Simulation summary

PBEsol predicts that WSiC2 [P3m1] has a frequency of the lowest Γ-point optical mode (negative values denote imaginary frequencies) of 54.26 1/cm.